Q: What does r2SCAN give for the (001) surface of rock-salt KCl in Fm-3m (15.6 Å film) (remark: doubtful: it includes the strain energy of another functional's geometry)?
A: The E_surf is 0.15 J m-2.
Measurements on the (001) surface of KCl (Fm-3m) find a surface energy of 0.11 J/m² ((001) face, extrapolated to 0 K, cleavage or contact angle).

Q: What does PET-OMat-S (machine-learned potential) give for a (11-20) slab of ordered Cd0.5Zn0.5Se in P3m1, No. 156 (4.1 Å film)?
A: The E_surf is 0.18 J m-2.

Task: estimate the PBE result for a (110) slab of cubic FeVSb (4.0 Å film) (remark: doubtful: it includes the strain energy of another functional's geometry).
Answer: E_surf 1.62 J m-2

Q: What does PBEsol give for a (11-20) slab of CrCsS2 in R-3m, No. 166 (7.3 Å film)?
A: The E_surf is 0.41 J m-2.

Task: estimate the r2SCAN result for a (11-20) slab of GeSiCSn in R3m, No. 160 (3.8 Å film).
Answer: E_surf 0.96 J m-2

Q: What does PET-OMat-S+D3(BJ) (machine-learned potential) give for a (11-20) slab of ordered Ga0.6Al0.4Sb in R3m, No. 160 (4.3 Å film)?
A: The E_surf is 0.61 J m-2.

Q: What does r2SCAN give for a (10-10) slab of ZrS in P6_3/mmc, No. 194 (5.8 Å film)?
A: The E_surf is 1.05 J m-2.

Q: What does MACE-MPA-0 (machine-learned potential) give for a (010) slab of In2Pd in I4/mmm, No. 139 (9.1 Å film)?
A: The E_surf is 0.52 J m-2.

Q: What does EAM (force field) give for a (110) slab of Mo2W2Ta in I4/mmm, No. 139 (6.8 Å film)?
A: The E_surf is 2.25 J m-2.

Q: What does PBEsol give for the (001) surface of TiAl2 in I41/amd (6.0 Å film)?
A: The E_surf is 1.75 J m-2.

Task: estimate the LDA result for a (110) slab of Cr2Nb2CN in P4mm, No. 99 (6.4 Å film) (remark: doubtful).
Answer: E_surf 2.37 J m-2

Task: estimate the PET-MAD-S 1.6 (machine-learned potential) result for the (100) surface of Hf3C2N in C2/m (20.5 Å film).
Answer: E_surf 1.66 J m-2

Q: What does revPBE give for a (100) slab of C54 TiGe2 in Fddd, No. 70 (7.4 Å film) (remark: doubtful: it includes the strain energy of another functional's geometry)?
A: The E_surf is 1.37 J m-2.

Q: What does PBE give for a (001) slab of rocksalt AlAs (15.8 Å film) (remark: doubtful: it includes the strain energy of another functional's geometry)?
A: The E_surf is 0.36 J m-2.

Task: estimate the r2SCAN result for the (10-10) surface of HfN in P63/mmc (8.2 Å film) (remark: doubtful: it includes the strain energy of another functional's geometry).
Answer: E_surf 2.25 J m-2

Task: estimate the LDA result for a (001) slab of B1 CsI (11.4 Å film).
Answer: E_surf 0.14 J m-2

Task: estimate the PBE+D3(BJ) result for the (11-20) surface of Cd2AsCl in R3m (6.6 Å film) (remark: doubtful: it includes the strain energy of another functional's geometry).
Answer: E_surf 0.32 J m-2

Task: estimate the PBE result for a (010) slab of WTaN2 in Pmc2_1, No. 26 (17.5 Å film).
Answer: E_surf 2.44 J m-2

Task: estimate the SevenNet-0+D3(BJ) (machine-learned potential) result for a (101) slab of Bi2O2Se in I4/mmm, No. 139 (11.2 Å film).
Answer: E_surf 0.71 J m-2

Q: What does PBE give for a (110) slab of delta′-Ti2N (5.8 Å film) (remark: doubtful: it includes the strain energy of another functional's geometry)?
A: The E_surf is 2.72 J m-2.

Task: estimate the PBE+rVV10L result for a (010) slab of MoWGe2Si2 in Amm2, No. 38 (9.3 Å film) (remark: doubtful: it includes the strain energy of another functional's geometry).
Answer: E_surf 2.19 J m-2

Task: estimate the PET-OMat-S (machine-learned potential) result for a (11-20) slab of Cu5Ni2 in R-3m, No. 166 (6.3 Å film).
Answer: E_surf 1.94 J m-2

Task: estimate the PBE result for a (010) slab of ordered NbAs0.5P0.5 in Cm, No. 8 (6.8 Å film).
Answer: E_surf 2.33 J m-2

Task: estimate the TPSS result for a (110) slab of ordered PbS0.5Se0.5 in P4/mmm, No. 123 (6.0 Å film) (remark: doubtful: it includes the strain energy of another functional's geometry).
Answer: E_surf 0.12 J m-2

Q: What does PBEsol give for a (11-20) slab of B2NP in R3m, No. 160 (7.2 Å film)?
A: The E_surf is 0.73 J m-2.

Task: estimate the PBEsol result for a (11-20) slab of AlYScN3 in P3m1, No. 156 (7.9 Å film) (remark: doubtful: it includes the strain energy of another functional's geometry).
Answer: E_surf 2.33 J m-2

Q: What does PBE give for a (010) slab of AuCoC2Se2 in Pc, No. 7 (5.6 Å film)?
A: The E_surf is 0.07 J m-2.

Task: estimate the EAM (force field) result for a (110) slab of antifluorite PbMg2 (19.6 Å film).
Answer: E_surf 0.23 J m-2

Task: estimate the PBEsol result for a (001) slab of beta-TaNO (10.3 Å film) (remark: doubtful: it includes the strain energy of another functional's geometry).
Answer: E_surf 1.91 J m-2

Task: estimate the SevenNet-l3i5 (machine-learned potential) result for a (11-20) slab of CdGeN2 in R3m, No. 160 (10.0 Å film).
Answer: E_surf 0.46 J m-2

Task: estimate the PBE result for a (110) slab of HfGeTe4 in Cmc2_1, No. 36 (3.8 Å film).
Answer: E_surf 0.30 J m-2

Task: estimate the PBE result for a (100) slab of IrSbTe in Pca2_1, No. 29 (6.4 Å film) (remark: doubtful: it includes the strain energy of another functional's geometry).
Answer: E_surf 0.90 J m-2